Calculated properties

Compound, Symmetry, Method, Result
TiV(PO₄)₃, "R3c, No. 161", r2SCAN meta-GGA, conduction-band effective mass 5.10 mₑ
intermetallic Zr₂MnGa₂, "P4/mbm, No. 127", r2SCAN meta-GGA, magnitude of e²qQ/h at the Mn site 22.2 MHz; maximum manganese nuclear quadrupole resonance (NQR) frequency 6.63 MHz; principal EFG component Vzz at the Ga site -3.51 ×10²¹ V/m²; gallium electric field gradient (EFG) asymmetry parameter 0.67; magnitude of e²qQ/h at the Ga site 14.5 MHz; maximum gallium nuclear quadrupole resonance (NQR) frequency 7.78 MHz
YPd9In2, P4/mmm, r2SCAN meta-GGA, Y 4d orbital occupancy per atom 2.0; DOS-weighted average of E − EF over occupied Y 4d states -2.64 eV; Pd 4d orbital occupancy per atom 9.3; DOS-weighted average of E − EF over occupied Pd 4d states -2.46 eV; In 5s orbital occupancy per atom 1.1; DOS-weighted average of E − EF over occupied In 5s states -5.73 eV
Y2HfInN, P4/mmm, r2SCAN meta-GGA, ρλ figure of merit along the worst transport axis 20.6 ×10⁻¹⁶ Ω m²; current spin polarisation P -13 %